r2SCAN+SOC gives the orthorhombic Nb3Mo2Ru(010) surface [Cmmm] (20.2 Å film) a work function of 4.38 eV.
MVS predicts that the hexagonal Mg4Zn3(10-11) surface [P6_3/m] (7.7 Å film) has a work function of 3.33 eV.